AM05 gives CdGaSbS (R3m) a computed gap between filled and empty levels of 0.112 eV.
DSH gives lead incorporated on the thallium sublattice (Pb_Tl) (site 1 of 2) in RbScTl2I6 (R3) (1/6 substitution) a computed gap between filled and empty levels of 2.175 eV and a largest spin moment on one atom of 0.824 μB.
LDA predicts that a neutral sulfur-on-platinum antisite defect (S_Pt) in HfTiPtS6 (P3m1) (calculated in a cell of 36 atoms) has a computed gap between filled and empty levels of 0.028 eV.
N12 predicts that a neutral native sulfur interstitial (S_i) in TiSn3S4Se4 (Pm) (calculated in a cell of 24 atoms) has a computed gap between filled and empty levels of 0.000 eV.